DFT results

compound & space group & system & method & average volume per atom [Å3/atom] \\
\hline
Al5CuAg4 & P-6m2, No. 187 & at 1.5 GPa & PET-OMat-S (machine-learned potential) & 15.9 \\